| Formula | System | Functional | Remark | Calculated gap between the doped cell's filled and empty bands (at the sampled k-points) [eV] |
|---|---|---|---|---|
| In2O3 (space group Ia-3) with 6.25% of the In atoms replaced by Lu (1.9×10²¹ cm⁻³) | r2SCAN cell dimensions of the dopant-free crystal, periodic neutral dopants on 6-coordinate sites with O ligands, local point group 2, spin-orbit effects excluded | LAK on r2SCAN geometries | not checked against measurements; another form is close in energy, and other methods may prefer it | 2.077 |
| heavily Ge-doped 4H-SiC (P6_3mc) with 6.25% substitution on the Si sublattice (3.0×10²¹ cm⁻³) | periodically repeated neutral dopants, h site coordinated by 4 C, r2SCAN lattice constants of the pristine host, site symmetry 3m, no SOC | HSE06 on r2SCAN geometries | not checked against measurements; another form is close in energy, and other methods may prefer it; other states lie between the host-like edges | 3.101 |